Simulation summary

Y2InAs (space group Cmcm, no. 63) by r2SCAN+rVV10 -> volume per atom 26.2 A^3/atom
Pt3Ag7 (space group C2/m, no. 12) by r2SCAN -> volume per atom 16.5 A^3/atom
Cs2USBr5 (space group I4mm, no. 107) by r2SCAN+U -> volume per atom 37.7 A^3/atom
Cs2BaNpO5 (space group Immm, no. 71) by r2SCAN+U -> volume per atom 20.8 A^3/atom
Mo2Rh5Ir (space group Amm2, no. 38) by r2SCAN -> volume per atom 14.1 A^3/atom
La8Mg2Ag (space group C2/m, no. 12) by r2SCAN -> volume per atom 33.6 A^3/atom
Y3CuAl3Si2 (space group P-62m) by r2SCAN -> volume per atom 19.1 A^3/atom
Pt2Ge5 (space group C2/c) by r2SCAN -> volume per atom 17.8 A^3/atom